crystal	symmetry	system	theory	remark	result	expt.
TlSn2Te3	P-3m1, no. 164	-	r2SCAN+rVV10	-	current spin polarization (I_maj − I_min)/(I_maj + I_min) 0.00 %; rms Fermi velocity 5.47 10⁵ m/s; ħω_p (minimum over directions) 3.36 eV; ρλ figure of merit 24.1 10⁻¹⁶ Ω m²; ρ_0λ along the optimal transport axis 22.8 10⁻¹⁶ Ω m²; worst-axis ρλ product 24.8 10⁻¹⁶ Ω m²	-
YS2 (yttrium disulfide)	Immm, no. 71	-	r2SCAN	-	cell volume per atom 22.7 Å3/atom	-
TaVO5	Pnma, no. 62	-	G₀W₀@r2SCAN, with spin-orbit coupling where it matters, averaged at 300 K, over all directions	-	mean effective mass of conduction electrons from one-shot GW 0.81 mₑ	-
TiCuIn	P63/mmc, no. 194	-	r2SCAN	-	solar absorptance α_s (flat surface) 48 %; visible light transmittance of a film 10 nm thick 28 %; plasmonic quality factor −ε_1/ε_2 at 633 nm 0.00; optical reflectivity at a wavelength of 633 nm 51 %; average interband ε_2 from 800 to 2500 nm 26.5; mean absorption cross section per unit volume of a small sphere in water at wavelengths from 700 to 1350 nm 5.2 μm² per μm³	-
Mg4Hg3Ga	P4/mmm, no. 123	-	r2SCAN+rVV10	-	unscreened plasma frequency along a 9.29 eV; plasma frequency ω_p along b 9.29 eV; c-axis plasma energy ħω_p 8.94 eV; ħω_p (largest principal component) 9.29 eV	-
Sr4Cu2O7	P21/c, no. 14	-	AMSET without the carriers' screening of phonons (r2SCAN's bands fitted to HSE06's, with spin-orbit coupling)	-	relative contribution of polar optical phonons to hole scattering in the pure crystal at 300 K 99 %; p-type power factor anisotropy at 300 K (AMSET, best-axis peak over worst-axis value at the same doping) 6.4; maximum p-type power factor along the best axis at 300 K from AMSET 4.9 μW/(cm K²); p-type conductivity at p = 10¹⁹ cm⁻³ and 300 K (AMSET) 10 S/cm; hole mobility at p = 10¹⁹ cm⁻³ and 300 K (AMSET) 6 cm²/Vs	-
Ge3Te4	R-3m, no. 166	-	r2SCAN	-	crystallographic density D_x 6.16 g/cm^3; energy relative to competing phases 49 meV/atom; crystal binding energy relative to isolated atoms 2.97 eV per atom; electronic DOS g(E_F) 0.62 per eV per atom	-
Nd3InS6 (100)	Pnnm, no. 58	-	r2SCAN+rVV10	-	surface energy σ 0.92 J/m^2	-
clinobarylite (BaBe2Si2O7)	-	-	r2SCAN	-	crystallographic density D_x 4.01 g/cm^3; energy relative to competing phases -39 meV/atom; crystal binding energy relative to isolated atoms 6.40 eV per atom	BaBe2Si2O7 (barylite): density 4.027 g/cm³
LiNbO3-type zinc metastannate	-	-	HSE06	-	calculated E_g 3.13 eV	band gap 3.4 eV
CaTa2Ru3	P-3m1, no. 164	spin-orbit: if heavy	the Boltzmann equation for a metal (r2SCAN, scaled by Ziman's formula, with PBEsol's spin-orbit correction)	-	electrical resistivity due to phonon scattering at 77 K in the Ziman approximation, using r2SCAN with any correction for spin-orbit interaction 2.03 micro-ohm cm	-
SrO3	P-421m, no. 113	-	the Bethe-Salpeter equation for an X-ray absorption spectrum (on r2SCAN's bands)	at one of O's 2 sites	X-ray absorption cross section at the first maximum of the oxygen K edge from the Bethe–Salpeter equation 5.45 Mb	-
NaAl6Sb7Te8Cl24 (010)	P1, no. 1	-	r2SCAN+rVV10	may be polar	surface energy σ 0.21 J/m^2	-
Ta4MoFe	P4/mmm, no. 123	-	r2SCAN, for the best-conducting or the mean polarisation	above a zero of ε1 at 1.27 eV that is too damped to count	lowest plasmon excitation energy (polarization-averaged or polarized along the best-conducting direction) 22.01 eV	-
arsenopyrite-type RhP2	P21/c	-	HSE06	-	ΔH_f -0.86 eV per atom	-
TiVS3	P21/m	-	r2SCAN	-	largest site-resolved magnetic moment 1.60 μB; magnetization 0.00 T; absolute spin polarisation at the Fermi level 0.00 %; magnetic energy difference ΔE = E_other − E_FM (lowest-energy other order) -14 meV per magnetic atom	-
PaCl5	C2/c	(10-1) surface	r2SCAN+rVV10	-	surface energy σ 0.16 J/m^2	-
Lu2AsTe	R-3m	-	r2SCAN, from the Fermi surface	-	mean free-carrier plasma frequency ω_pl 4.16 eV	-
Ni3Pt2B2	C2/m, no. 12	-	r2SCAN	-	cell volume per atom 10.5 Å3/atom	-
TaAu3	I4/mmm	-	r2SCAN	-	hyperbolic window width ΔE 0.00 eV; CIELAB chroma C*_ab 6.9; color coordinate L* 75; red–green coordinate a* 1; b* component in CIE L*a*b* color space 7; lowest plasma energy ħω_p over all polarisations 4.31 eV	-
Lu4Zr3O12	P-1, no. 2	-	r2SCAN	-	ΔH_f -3.82 eV per atom	-
AgTa3O8	Ibam, no. 72	-	r2SCAN	-	crystallographic density D_x 9.70 g/cm^3; energy relative to competing phases 10 meV/atom; crystal binding energy relative to isolated atoms 6.85 eV per atom	-
InGeTe3	R-3, no. 148	-	r2SCAN+rVV10	-	hardening of the highest Raman-active phonon for 1% linear compression 2.20 cm^-1	-
SrZn2Sb2	P-3m1, no. 164	-	r2SCAN	-	magnetization M 0.00 μ_B/atom	-
D022 NbPd3	I4/mmm, no. 139	-	r2SCAN, Reuss's bound at 300 K	-	r2SCAN Reuss-averaged bulk modulus at 300 K 207.2 GPa	-
BaGa2O3S	Imm2	-	HSE06	-	cell volume per atom 17.6 Å3/atom	-
Ga3O3(PO4)	R3m, no. 160	(11-23) face	r2SCAN+rVV10	may be polar	surface energy σ 1.61 J/m^2	-
Tb2NCl2	P-3m1	-	r2SCAN+D4	-	bulk elastic modulus 42 GPa	-
In3AlAs4	P-43m, no. 215	-	DD-r2SCANH with spin-orbit coupling	-	calculated E_g 1.03 eV	-
V6O13	C2/m	-	r2SCAN+U	the magnetic order is undecided	largest site-resolved magnetic moment 0.80 μB; magnetization 0.21 T; absolute spin polarisation at the Fermi level 100 %; magnetic energy difference ΔE = E_other − E_FM (lowest-energy other order) 1 meV per magnetic atom	-
SmPdIn	P-62m	-	r2SCAN	-	bulk elastic modulus 90 GPa	-
Sc5Cu2In4	Pbam, no. 55	-	r2SCAN	-	ΔH_f -0.49 eV per atom	-